Computed values

We ran SevenNet-l3i5 (machine-learned potential) on rhombohedral calcium bismuth tin oxide CaBi₂SnO₆ in R3̄ and found that its elastic constant C44 is 37.14 GPa, its Poisson's ratio (Hill average) is 0.261, its longitudinal speed of sound in a polycrystal is 4.224 km/s, its transverse speed of sound in a polycrystal is 2.404 km/s and its elastic Debye temperature is 318.5 K.